DFT results

We ran r²SCAN on r²SCAN+rVV10 geometries on the reaction P-O + NH3 → P-NH2 + H-O of one molecule with one P-O bond in BPSG oxide with atomic ratios B/Si = 3/14 and P/Si = 2/14 (simulation cell Si28B6P4O75) (at one 1.56 Å bond picked for a low transition state, with the attacked P bonded to 4 O, and the leaving O to 1 B and 1 P at an angle of 110° to the bond) (remark: not checked against measurements; the glass is a bond-switching model; other bonds change too; includes a lasting rearrangement of the glass) and found that its insertion energy of the intact molecule from the gas phase to a site beside the bond in the empty glass is -0.03 eV.
When the reaction Si-O + HBr → Si-Br + H-O of one molecule with one Si-O bond in Si32P4O74 supercell representing PSG with Si/P = 8 (at one 1.63 Å bond picked for a low product, with the attacked Si bonded to 4 O, and the leaving O to 2 Si at an angle of 137° to the bond) is calculated with r²SCAN on r²SCAN+rVV10 geometries (remark: not checked against measurements; the glass is a bond-switching model), the insertion energy of the intact molecule from the gas phase to a site beside the bond in the empty glass is -0.15 eV.
We ran rev-vdW-DF2 on r²SCAN+rVV10 geometries on the reaction Zr-O + H2O → Zr-OH + H-O of one molecule with one Zr-O bond in amorphous Zr2Al2O7 (at one 2.18 Å bond picked for a low transition state, with the attacked Zr bonded to 6 O, and the leaving O to 3 Zr at angles of 104° and 133° to the bond) (remark: not checked against measurements; a learned potential made the glass; other bonds change too; the search is unsure in glasses with a metal) and found that its insertion energy of the intact molecule from the gas phase to a site beside the bond in the empty glass is 0.12 eV.
We ran r²SCAN on r²SCAN+rVV10 geometries on the reaction Si-CH3 + H2O → Si-OH + CH4 of one molecule with one Si-CH3 bond in organosilicate glass (SiCOH) with one methyl group to three Si (modelled as Si30C10O55H30) (at one 1.83 Å bond picked as typical, with the attacked Si bonded to O at 1.61, O at 1.63, O at 1.65 and C at 1.83 Å, and the leaving C to 3 H and 1 Si at angles of 110°, 111° and 112° to the bond) (remark: not checked against measurements; the glass is a bond-switching model) and found that its insertion energy of the intact molecule from the gas phase to a site beside the bond in the empty glass is -0.30 eV.
We ran rev-vdW-DF2 on r²SCAN+rVV10 geometries on the reaction Si-N + H2 → Si-H + H-N of one molecule with one Si-N bond in SiBCN glass (H atomic fraction 8%, model stoichiometry Si28B24N54C8H10) (at one 1.97 Å bond picked for a low transition state, with the attacked Si bonded to 4 N, and the leaving N to 1 B and 3 Si at angles of 82°, 106° and 126° to the bond) (remark: not checked against measurements; the glass is a bond-switching model; this glass's gap and easiest reactions may be those of defects) and found that its insertion energy of the intact molecule from the gas phase to a site beside the bond in the empty glass is -0.13 eV.
When the reaction Si-CH3 + HCl → Si-Cl + CH4 of one molecule with one Si-CH3 bond in porous organosilica glass (SiCOH) with Me/Si = 2/3 (simulation cell: Si27C18O45H54) (at one 1.84 Å bond picked for a low transition state, with the attacked Si bonded to O at 1.62, O at 1.62, O at 1.63 and C at 1.84 Å, and the leaving C to 3 H and 1 Si at angles of 111°, 111° and 112° to the bond) is calculated with r²SCAN on r²SCAN+rVV10 geometries (remark: not checked against measurements; the glass is a bond-switching model), the insertion energy of the intact molecule from the gas phase to a site beside the bond in the empty glass is -0.24 eV.
When the reaction Si-N + H2O → Si-OH + H-N of one molecule with one Si-N bond in hydrogenated amorphous silicon carbonitride (SiCN:H) with 39% H (modelled as Si36N22C28H54) (at one 1.77 Å bond picked as typical, with the attacked Si bonded to 1 N and 3 C, and the leaving N to 3 Si at angles of 113° and 119° to the bond) is calculated with r²SCAN on r²SCAN+rVV10 geometries (remark: not checked against measurements; the glass is a bond-switching model), the insertion energy of the intact molecule from the gas phase to a site beside the bond in the empty glass is -0.31 eV.
When the reaction Hf-O + H2 → Hf-H + H-O of one molecule with one Hf-O bond in amorphous HfO2 (at one 2 Å bond picked as typical, with the attacked Hf bonded to 5 O, and the leaving O to 4 Hf at angles of 102°, 108° and 123° to the bond) is calculated with r²SCAN on r²SCAN+rVV10 geometries (remark: not checked against measurements; a learned potential made the glass; other bonds change too; the search is unsure in glasses with a metal), the insertion energy of the intact molecule from the gas phase to a site beside the bond in the empty glass is 1.36 eV.
We ran rev-vdW-DF2 on r²SCAN+rVV10 geometries on the reaction Si-O + HF → Si-F + H-O of one molecule with one Si-O bond in amorphous Si2N2O (at one 1.61 Å bond picked as typical, with the attacked Si bonded to 3 O and 1 N, and the leaving O to 2 Si at an angle of 122° to the bond) (remark: not checked against measurements; a learned potential made the glass) and found that its insertion energy of the intact molecule from the gas phase to a site beside the bond in the empty glass is -0.29 eV.
We ran r²SCAN on r²SCAN+rVV10 geometries on the reaction Si-H + H2O → Si-OH + H2 of one molecule with one Si-H bond in silicon-rich hydrogenated amorphous silicon nitride (SiN:H) with 13% H (modelled as Si52N56H16) (at one 1.49 Å bond picked for a low transition state and for a low product, with the attacked Si bonded to 2 H and 2 N, and the leaving H to 1 Si) (remark: not checked against measurements; the glass is a bond-switching model) and found that its insertion energy of the intact molecule from the gas phase to a site beside the bond in the empty glass is -0.28 eV.
We ran rev-vdW-DF2 on r²SCAN+rVV10 geometries on the reaction Hf-N + H2O → Hf-OH + H-N of one molecule with one Hf-N bond in amorphous Hf2Si2O5N2 network (at one 2.12 Å bond picked as typical, with the attacked Hf bonded to 3 O and 2 N, and the leaving N to 1 Si and 2 Hf at angles of 99° and 135° to the bond) (remark: not checked against measurements; a learned potential made the glass; the search is unsure in glasses with a metal) and found that its insertion energy of the intact molecule from the gas phase to a site beside the bond in the empty glass is 0.40 eV.
We ran r²SCAN+rVV10 on the reaction Si-O + HBr → Si-Br + H-O of one molecule with one Si-O bond in amorphous carbon-doped silicon oxide (SiCOH) with a methyl/Si molar ratio of unity (represented by Si22C22O33H66) (at one 1.64 Å bond picked for a low transition state, with the attacked Si bonded to O at 1.62, O at 1.64, O at 1.65 and C at 1.84 Å, and the leaving O to 2 Si at an angle of 127° to the bond) (remark: not checked against measurements; the glass is a bond-switching model) and found that its insertion energy of the intact molecule from the gas phase to a site beside the bond in the empty glass is -0.49 eV.
We ran r²SCAN+rVV10 on the reaction Si-O + HCl → Si-Cl + H-O of one molecule with one Si-O bond in Si42C10O64 model of amorphous silicon oxycarbide containing 9 at.% carbon and no hydrogen (at one 1.66 Å bond picked as typical, with the attacked Si bonded to 3 O and 1 C, and the leaving O to 2 Si at an angle of 129° to the bond) (remark: not checked against measurements; the glass is a bond-switching model) and found that its insertion energy of the intact molecule from the gas phase to a site beside the bond in the empty glass is -0.44 eV.
When the reaction Ta-O + NH3 → Ta-NH2 + H-O of one molecule with one Ta-O bond in amorphous Ta2O5 network (at one 2.02 Å bond picked as typical, with the attacked Ta bonded to 6 O, and the leaving O to 2 Ta at an angle of 167° to the bond) is calculated with rev-vdW-DF2 on r²SCAN+rVV10 geometries (remark: not checked against measurements; a learned potential made the glass; other bonds change too; the search is unsure in glasses with a metal), the insertion energy of the intact molecule from the gas phase to a site beside the bond in the empty glass is -0.75 eV.
We ran rev-vdW-DF2 on r²SCAN+rVV10 geometries on the reaction Si-O + HF → Si-F + H-O of one molecule with one Si-O bond in SiO2 glass of ordinary density modelled by the bond-switching method (at one 1.61 Å bond picked as typical, with the attacked Si bonded to 4 O, and the leaving O to 2 Si at an angle of 141° to the bond) (remark: not checked against measurements; the glass is a bond-switching model) and found that its insertion energy of the intact molecule from the gas phase to a site beside the bond in the empty glass is -0.25 eV.
When the reaction Si-C + NH3 → Si-NH2 + H-C of one molecule with one Si-C bond in hydrogenated amorphous silicon carbide (SiC:H) with 42% H (modelled as Si40C44H60) (at one 1.9 Å bond picked as typical, with the attacked Si bonded to 4 C, and the leaving C to 2 H and 2 Si at angles of 106°, 108° and 109° to the bond) is calculated with r²SCAN+rVV10 (remark: not checked against measurements; the glass is a bond-switching model), the insertion energy of the intact molecule from the gas phase to a site beside the bond in the empty glass is -0.04 eV.